Simulation summary

compound, case, theory, EA [eV]
RbInTe2, "(101) surface slab, around 8 Å in thickness", HSEsol, 3.1